W<sub>3</sub>NbTa<sub>2</sub> (space group C2/m) by rMS-RPBEl → DOS near E<sub>F</sub> (about ±0.4 eV) 0.717 states/eV per atom
Fe<sub>3</sub>Mg<sub>2</sub>P (space group R-3m), Zn at the Fe position (Zn<sub>Fe</sub>), 1-in-12 replacement by HSE06 (remark: not the ground state) → DOS near E<sub>F</sub> (about ±0.4 eV) 0.297 states/eV per atom, spin polarization ratio near the Fermi energy -17.83 %, total spin moment m<sub>s</sub> of the cell 30.64 Bohr magnetons, largest local magnetic moment (spin contribution) 3.060 Bohr magnetons
Mo<sub>3</sub>TiS<sub>5</sub>Se<sub>3</sub> (space group Cm) by OFR2 → DOS near E<sub>F</sub> (about ±0.4 eV) 0.316 states/eV per atom
NiAs-type CuSn (space group P6<sub>3</sub>/mmc) by HSE06 → DOS near E<sub>F</sub> (about ±0.4 eV) 0.287 states/eV per atom
PdCoFe<sub>2</sub> (space group P4/mmm), Pt at the Pd position (Pt<sub>Pd</sub>) (site 1 of 2), x_Pt = 8.33% by r2SCAN → DOS near E<sub>F</sub> (about ±0.4 eV) 0.563 states/eV per atom, spin polarization ratio near the Fermi energy -56.86 %, total spin moment m<sub>s</sub> of the cell 98.13 Bohr magnetons, largest local magnetic moment (spin contribution) 3.221 Bohr magnetons
Sn<sub>3</sub>ZnPt<sub>4</sub>Ca<sub>2</sub> (space group P-4m2), neutral native Pt interstitial (Pt<sub>i</sub>), 30-atom supercell by rev-vdW-DF2 → DOS near E<sub>F</sub> (about ±0.4 eV) 0.481 states/eV per atom
Sn<sub>2</sub>GaCuO<sub>6</sub> (space group R3), Hg at the Ga position (Hg<sub>Ga</sub>), 1-in-4 replacement by r2SCAN → DOS near E<sub>F</sub> (about ±0.4 eV) 0.553 states/eV per atom
NiVSi (space group Pnma) by HSE06 → DOS near E<sub>F</sub> (about ±0.4 eV) 0.504 states/eV per atom
Ir<sub>3</sub>Nb (space group Pm-3m) by r2SCAN → DOS near E<sub>F</sub> (about ±0.4 eV) 0.381 states/eV per atom
SrMgAu2Ga2 (space group P-3m1), Sn substituting for Mg, 1 in 9 by N12 → DOS near E<sub>F</sub> (about ±0.4 eV) 0.409 states/eV per atom
α-VSr<sub>2</sub>O<sub>4</sub> (space group I4/mmm), P at the O position (P<sub>O</sub>) (next to 1 V), 1-in-20 replacement by HSE06 → DOS near E<sub>F</sub> (about ±0.4 eV) 0.000 states/eV per atom, total spin moment m<sub>s</sub> of the cell 4 Bohr magnetons, largest local magnetic moment (spin contribution) 0.829 Bohr magnetons
AuV<sub>4</sub>C<sub>2</sub>S (space group P-6m2) by r2SCAN+rVV10 → DOS near E<sub>F</sub> (about ±0.4 eV) 0.627 states/eV per atom
Zn<sub>2</sub>Co<sub>2</sub>Ir<sub>2</sub>TiHf (space group P-4m2) by r2SCAN+rVV10 → DOS near E<sub>F</sub> (about ±0.4 eV) 0.300 states/eV per atom
La2Pt3SnSi4 (space group C222), Ga substituting for Si (site 2 of 3), 1 in 12 by r2SCAN → DOS near E<sub>F</sub> (about ±0.4 eV) 0.312 states/eV per atom
Ga<sub>3</sub>MgCa<sub>4</sub> (space group P4/mmm), Al at the Ga position (Al<sub>Ga</sub>) (site 1 of 3), 1-in-12 replacement by LDA → DOS near E<sub>F</sub> (about ±0.4 eV) 0.504 states/eV per atom
GeSi6C6Sn (space group Cm) by HSE06 → DOS near E<sub>F</sub> (about ±0.4 eV) 0.062 states/eV per atom
SrRhGe3 (space group I4mm), neutral Ge-on-Rh antisite, 25-atom cell by r2SCAN → DOS near E<sub>F</sub> (about ±0.4 eV) 0.315 states/eV per atom
In<sub>5</sub>Ti<sub>2</sub> (space group P4/mbm) by r2SCAN → DOS near E<sub>F</sub> (about ±0.4 eV) 0.598 states/eV per atom
GaAgMgCa (space group F-43m), Cd at the Ag position (Cd<sub>Ag</sub>), 1-in-8 replacement by HSE06 → DOS near E<sub>F</sub> (about ±0.4 eV) 0.347 states/eV per atom
HfB<sub>12</sub> (space group Fm-3m), Ga at the B position (Ga<sub>B</sub>), x_Ga = 2.08% by PBEsol → DOS near E<sub>F</sub> (about ±0.4 eV) 0.117 states/eV per atom
Cu3AsS4 (space group P-43m), Ag substituting for Cu, 1 in 12 by r2SCAN → DOS near E<sub>F</sub> (about ±0.4 eV) 0.355 states/eV per atom
PtTaS<sub>2</sub>Se<sub>2</sub> (space group P3m1) by vdW-DF-cx → DOS near E<sub>F</sub> (about ±0.4 eV) 0.308 states/eV per atom
Ti<sub>4</sub>N<sub>3</sub> (space group I4/mmm) by r2SCAN → DOS near E<sub>F</sub> (about ±0.4 eV) 0.528 states/eV per atom
GaInPd<sub>2</sub>Ti<sub>2</sub> (space group P-6m2), Zr at the Ti position (Zr<sub>Ti</sub>), 1-in-12 replacement by r2SCAN → DOS near E<sub>F</sub> (about ±0.4 eV) 0.662 states/eV per atom
InNb<sub>3</sub> (space group Pm-3n), Ga at the Nb position (Ga<sub>Nb</sub>), 1-in-24 replacement by HSE06 → DOS near E<sub>F</sub> (about ±0.4 eV) 0.846 states/eV per atom
HfPd3Te7Se (space group P3m1), Ni substituting for Pd (site 3 of 3), 1 in 9 by rVV10 → DOS near E<sub>F</sub> (about ±0.4 eV) 0.484 states/eV per atom
Cu<sub>3</sub>NiO<sub>6</sub> (space group Cmmm) by HSE06 → DOS near E<sub>F</sub> (about ±0.4 eV) 0.013 states/eV per atom, largest local magnetic moment (spin contribution) 1.091 Bohr magnetons
Pd7Ag6 (space group R-3m) by PBEsol → DOS near E<sub>F</sub> (about ±0.4 eV) 0.597 states/eV per atom
TiZr<sub>2</sub>C (space group P-6m2), P at the C position (P<sub>C</sub>), 1-in-8 replacement by HSE06 (remark: doubtful: the average over energy may be far from the value at the Fermi level itself, and can even change the other way) → DOS near E<sub>F</sub> (about ±0.4 eV) 0.560 states/eV per atom
CoWGe<sub>2</sub>Si<sub>2</sub> (space group P4/mmm), neutral vacant Ge site (Va<sub>Ge</sub>), 24-atom supercell by HSE06 → DOS near E<sub>F</sub> (about ±0.4 eV) 0.186 states/eV per atom
ZrTi2TaN4 (space group P2/m), Bi substituting for Ta, 1 in 4 by r2SCAN+D3(BJ) → DOS near E<sub>F</sub> (about ±0.4 eV) 0.389 states/eV per atom
NbCs<sub>2</sub>ClI<sub>5</sub> (space group I4mm) by MS0 → DOS near E<sub>F</sub> (about ±0.4 eV) 0.675 states/eV per atom